MgSe2 in R-3m, +3.6% (0001) biaxial strain
functional: AM05
min. optical phonon freq. at Γ (imag. as negative): 76.26 cm^-1